DFT results

Within MACE-MPA-0 (machine-learned potential), ZrCo2As2 (P4/nmm, no. 129) is found to have a volume of 15 Å^3/atom.